Calculations on ring-opening reaction of cyclo[C(CHC)CCHCHCCH(O)]* to adsorbed CCHCHCC(CHC)CHO over Ru(10-15) with rev-vdW-DF2 (remark: not checked against measurements) yield a reaction energy at infinite separation of the adsorbed species of -0.67 eV.

With RPBE//rev-vdW-DF2, we obtain for the reaction MoCp(CO)2(NO)* → Mo(cyclo[CCHCHCHCH])(CO)2(NO)* + H* on Mo(111) (remark: this method puts whole depositions too far uphill) a reaction energy at infinite separation of the adsorbed species of 0.28 eV.